Computed values

freestanding (101)-oriented tetragonal Hf0.5Zr0.5O2 (P42/nmc) thin film with a thickness of 6 cation layers, indexed on a 3.6 × 3.6 × 5.2 Å cell, Hf and Zr in alternate planes, bare, doped with 1 Be for Hf and 1 O vacancy per 45 Å² cell, dopants in the second cation layer
functional: PBEsol on r2SCAN+rVV10 geometries
remark: the same calculation in r2SCAN+rVV10 missed its lab check; the doped film is only metastable; the doped film is only metastable with the dopants in the middle; includes a rearrangement of a face with the dopants in the middle
Be segregation energy relative to the film center, negative when favorable: -0.939 eV per Be